Simulation summary

Crystal & Symmetry & Theory & Mass density [g/cm³] & Mean distance to the closest neighbouring atom [Å] & Unit-cell parameter a [Å] & Cell length b [Å] & c-axis length [Å] & avg. NN distance at the Cu site (12 neighbors) [Å] \\
\hline
orthorhombic WMoRuCu & No. 25 & PBEsol & 13.22 & 2.662 & 2.736 & 4.330 & 4.714 & 2.695 \\